SiHCl2 adsorbed on Mo(111) | rev-vdW-DF2 (remark: some starts fell apart, so it may be short-lived) | shortest bond from adsorbate Cl to surface Mo: 2.70 Å | shortest bond from adsorbate Si to surface Mo: 2.35 Å | shortest bond from adsorbate H to surface Mo: 2.07 Å | Cl-Si bond length within the adsorbate: 2.19 Å | Si-H bond length within the adsorbate: 1.60 Å